Calculated properties

| crystal | system | method | remark | log₁₀ A (pre-exponential factor A in s⁻¹, with zero-point correction, 900 °C) |
|---|---|---|---|---|
| porous organosilicate glass (SiCOH) with two methyl groups to three Si (modelled as Si27C18O45H54) | reaction Si-O + HBr → Si-Br + H-O of one molecule with one Si-O bond, at one 1.63 Å bond picked for a low product, with the attacked Si bonded to 3 O and 1 C, and the leaving O to 2 Si at an angle of 151° to the bond | transition-state theory on r²SCAN+rVV10 | not checked against measurements; the glass is a bond-switching model; rough, as the saddle's unstable mode wasn't resolved; no tunnelling or back reaction | 11.4 |
| vitreous Si2N2O | reaction Si-N + H2O → Si-OH + H-N of one molecule with one Si-N bond, single site selected for a low product, r(Si–N) = 1.87 Å, 1 O + 3 N on the attacked Si, 3 Si on the leaving N, angles to the bond 89°/153° | transition-state theory on r²SCAN+rVV10 | not checked against measurements; a learned potential made the glass; the highest of 2 saddles; a higher saddle may lie on the way; no tunnelling or back reaction | 12.1 |